First-principles data

According to HISS, a Si dangling bond (backed by three Si) with Al in place of the Si near the interface of SiO2 on Si0.75Ge0.25(001) strained to Si (depth in Si0.75Ge0.25 = 0.8 Å, relative to interface 2) (remark: one site in one model; one charge is only metastable; the same calculation in HSE06 missed its lab check) has a transition level above valence band of Si0.75Ge0.25 (0/-1) of 1.42 eV.